Calculated properties

Compound, Symmetry, System, Functional, Remark, Result
reaction Ru(CH2CHCH2)2(cod)* → Ru(CH2CHCH2)(cod)* + CH2CHCH2* on Ru(0001) precovered with 1.9 CH2CHCH2 per nm², -, "1.59 nm² cell, cod: 1,5-cyclooctadiene", harmonic transition-state theory on RPBE//rev-vdW-DF2, "the path may rise further; a lower path may have been missed; any barrier to entering the layer is left out; only an estimate, as no saddle converged; may be too fast, as any rise to the separated fragments isn't counted", "log10 of the reactive sticking probability at 300 °C, assuming no blocking by the layer -16.7"
near-interface O vacancy in Al₂O₃/In₀.₅Ga₀.₅As(110), -, "2.5 Å into the amorphous Al2O3 from interface 2, the lower (110) face of In0.5Ga0.5As against Al2O3, at a site bonded to 3 Al, Fermi level at the VBM of In0.5Ga0.5As, against O2 molecules", DFT (r2SCAN), one site in one model; includes a wider rearrangement of the stack; not converged with the cell's size; a lower structure may be missing; not checked against measurements, E_f (q = +2) 5.73 eV
polar orthorhombic (Pca21) HfO₂ with V on 12.5% of the cation sites and N on 6.25% of the anion sites, -, "at zero stress, single quasirandom Hf₂₈V₄O₆₀N₄ supercell without domain walls, tensor axes: 1 long axis, 3 along P (P = 0 in fluorite)", DFT (PBEsol), not checked against measurements, elastic modulus C44 76 GPa; elastic modulus C55 46 GPa; elastic modulus C66 90 GPa
"aminated monoclinic HfO2(001), with 3.8 bridging NH2 and 3.8 bridging OH per nm²", -, "surface Hf atom (bonded to 5 O and N, and to N of the adsorbate; 1.2 Å below the adsorbate-free surface's top heavy atom) beside intact adsorbed pyridine, coverage 0.95 per nm²", r2SCAN ΔSCF on r2SCAN+rVV10 geometries, "its lab check passed, but had no case like this; the surface is metastable, as it has a lower form; less sure for a transition metal in a compound", XPS chemical shift of Hf 4f7/2 from the substrate component -0.13 eV; Hf 4f7/2 initial-state shift vs. the substrate line -0.21 eV; Hf 4f7/2 core-level shift from the substrate line (final-state part only) 0.08 eV
"Fe_3 on β-Mo₂N-structured tetragonal W₂N(001), bare surface", -, "minimum-energy geometry found, adsorbate–surface reaction allowed", DFT (PBEsol), "it reacts with the surface, and a lower structure may well be missing; its magnetic state differs between methods; the surface is metastable, as it has a lower form", "minimum Fe–Fe distance within the cluster 2.62 angstrom; distance to the nearest surface N atom 1.80 angstrom; Q_Bader of the cluster -0.31 e; total Hirshfeld spin moment of the cluster 2.2 Bohr magnetons; metal–support adhesion energy of the whole cluster, with the free cluster held in its adsorbed shape (positive if bound) 13.91 eV"
the reaction ZrF* + H* → Zr* + HF* on Al-terminated D023-ZrAl3(110), -, -, harmonic transition-state theory on RPBE//rev-vdW-DF2, "the saddle is only one stage's, and another may be higher; DFT didn't follow the whole path", "log10 of the forward rate constant in s⁻¹ at 200 °C, per site at unit coverages -14.9; log10 of the forward rate constant in s⁻¹ at 300 °C, per site at unit coverages -10.0; log10 of the forward rate constant in s⁻¹ at 400 °C, per site at unit coverages -6.6; log10 of the reverse rate constant in s⁻¹ at 300 °C, per site at unit coverages 12.6"
bare β-Si3N4(0001), -, "band of the N-C stretch of CH2 bonded to C and N (mixed with the N-C stretch of CH3 bonded to N; the highest in wavenumber of 4 such; one mode per cell) at the reacting site after the step Hf(NEtMe)4 → Hf(NEtMe)3* + NEtMe*, 1.5 nm² cell", DFT (PBEsol), the product may have lower forms, average bond length for the stretching mode 1.447 angstrom
niobium(IV) carbide, Fm3̄m, "vacancy-assisted Pd migration, occupying the C lattice site, associated with a missing C atom", DFT (r2SCAN), -, palladium Bader net charge in the minimum-energy state -1.02 e; magnetic moment of Pd in the lowest-energy state 0 Bohr magnetons; relaxation volume in the lowest-energy state 12.6 Å³; shortest Pd-Nb distance in the lowest-energy state 2.48 angstrom; shortest Pd-C distance in the lowest-energy state 3.17 angstrom
gaseous MnBr(CO), -, name: bromo(carbonyl)manganese, binary-encounter-Bethe (BEB) theory on G0W0 levels//ωB97X-D3(BJ), not checked against measurements, total electron-impact ionization cross section at the peak 11.1 Å²; energy of the electron-impact ionisation cross-section maximum 78 eV
ordered Hf₀.₅Zr₀.₅O₂, Pc, "W–H defect pair (W_Hf–Hᵢ), polar orthorhombic phase, Hf and Zr in alternate (001) planes, charge -2, spin 1/2, about C1 symmetry, nucleus: Zr with 7 O at 2.03 to 2.35 Å, 3.76 Å from the atom with the most spin", hybrid DFT (HSE06), hardly checked against measurements for such a metal; the isotropic part is numerically unsure by about 3 MHz; the isotropic part lacks core polarization, ⁹¹Zr isotropic hyperfine coupling constant -8.00 MHz
previously adsorbate-free (101̄0) face of GaN loaded with 2.0 HBr per square nanometer, -, surface unit cell of 0.99 nm², r2SCAN+rVV10, -, total number of ruptured back bonds in the cell 0
Nb monomer at a close-packed step on Rh(100), -, -, transition-state theory on RPBE with PBEsol's prefactor, the same calculation in r2SCAN+rVV10 missed its lab check on barriers, edge-diffusion jump rate per path along the base of the step at 25 °C 0.27 s⁻¹; edge-diffusion jump rate per path along the base of the step at 100 °C 130 s⁻¹; edge-diffusion jump rate per path along the base of the step at 250 °C 140000 s⁻¹; edge-diffusion jump rate per path along the base of the step at 400 °C 6.7e+06 s⁻¹
"thermal ALD of TiSi2 on Si/Ti-terminated C54-TiSi2(131) (axes a < b < c) from Ti(CH3CH(CH3)O)4, then Si2Cl6, then H2", -, "doses: 10 Pa for 2 s then 100 Pa for 10 s then 100 Pa for 10 s, with 5 s purges", a mean-field microkinetic model on RPBE//rev-vdW-DF2 (worse than guessing on published processes), "this model missed its lab check; growth from the precursor alone may be false; the model has no sink for the precursor's carbon, so any that stays limits growth; saturation is unsure, as dense layers rebuild the surface; no growth of TiSi2, with solid Ti3O5 favoured; that may be false, as this functional puts deposition too far uphill; the precursor alone deposits more if its residues can form a compound", net Si GPC at 300 °C 0.00 atoms/nm²; net Ti GPC at 300 °C 0.00 atoms/nm²; net Si GPC at 400 °C 0.00 atoms/nm²; net Ti GPC at 400 °C 0.00 atoms/nm²
hydroxylated (0001) surface of wurtzite ZnO with 5.6 bridging OH groups per nm², -, "band of the O-H stretch of OH bonded to three Zn (3 modes per cell) at the reacting site before the step O-H* + HfCl4 → O-HfCl3* + HCl, 1.1 nm² supercell", DFT (PBEsol), the slab has an unscreened polarization field, average bond length for the stretching mode 0.971 angstrom
hydroxylated α-cristobalite SiO₂(101) with 4.9 single silanols per nm², -, "reaction O-Mn(C5H5)* + H2O → O-Mn(OH)* + CpH (co-reactant's ligand exchange; following O-H* + MnCp2 → O-Mn(C5H5)* + CpH; the grafted Mn is bonded to one O and one OH of the surface), surface cell area 1.63 nm²", transition-state theory on r2SCAN+rVV10, this method missed its lab check on barriers; a lower path may exist; the products lie above the transition state; the reference surface isn't in its lowest form; the reference surface relaxed to a lower form, "lg(k/s⁻¹), adsorbed state → TS, at 300 °C 8.5; lg(k/s⁻¹), adsorbed state → TS, at 400 °C 9.1"
"In-Ga-Zn oxide (amorphous, 2:3:1 metal atomic ratio)", -, "O atom (bonded to 1 In and 2 Ga; 2.34 Å from the defect) at an O vacancy with one H 2.9 Å away (charge -1; as H on metal; the missing O was bonded to 1 In and 2 Ga; the metals nearest to the vacant site are Ga at 1.4 Å, Ga at 1.6 Å, In at 2.2 Å, Ga at 2.8 Å and Ga at 3.5 Å)", HSE06 on r2SCAN geometries, "such values missed their lab check; a learned potential made the glass; metals trap two of the electrons, and in HSE06 such forms are almost never as stable as charge +1", ¹⁷O quadrupole coupling constant (C_Q) 6.25 MHz